Task: estimate the LDA result for a neutral Te vacancy (site 5 of 6) in a sheet of Bi3SbTe6 (20-atom cell) (remark: doubtful).
Answer: electron affinity χ 4.51 eV

Task: estimate the HSE06 result for hexagonal tungstia(11-20) (P6/mmm, No. 191) (12.3 Å thick film).
Answer: electron affinity χ 6.41 eV
Measurements on WO3 (P21/c) find an electron affinity of 6.4 eV.

Task: estimate the r2SCAN result for ordered Cd<sub>0.5</sub>Zn<sub>0.5</sub>O(010) (Pmn2<sub>1</sub>, No. 31) (6.1 Å thick film).
Answer: electron affinity χ 5.47 eV

Task: estimate the PBEsol result for ordered Ga<sub>0.2</sub>Al<sub>0.8</sub>P<sub>0.4</sub>Sb<sub>0.6</sub>(11-20) (R3m, No. 160) (4.2 Å thick film).
Answer: electron affinity χ 3.81 eV